{"formula": "iron thorium nitride FeThN2", "sg": "No. 123", "xc": "DFT-r2SCAN", "enthalpy of formation [eV/atom]": -1.16}
{"formula": "technetium trioxide", "sg": "No. 221", "xc": "DFT-r2SCAN", "enthalpy of formation [eV/atom]": -1.45}